Simulation summary

| compound | space group | system | method | mean density of states in a window of roughly ±0.4 eV centred on EF [states/eV per atom] |
|---|---|---|---|---|
| Ti6Ge2Si | P31m | Sb substituting for Si, 1 in 6 | HISS | 0.432 |